We ran HSE06 on r2SCAN geometries on an In atom (bonded to 4 O; to 5 O without the defect; 3.79 Å from the defect) at an O vacancy (charge 0; the missing O was bonded to 1 In, 1 Ga and 2 Zn; nearest metals Ga at 1.6 Å, Zn at 1.9 Å, Zn at 2.5 Å, In at 2.5 Å and Ga at 3.5 Å) in a-InGaZnO4 model prepared by cooling at 3 K/ps (remark: such values missed their lab check, which had only other elements; a learned potential made the glass) and found that its quadrupole coupling constant C_Q of ¹¹⁵In is 191 MHz.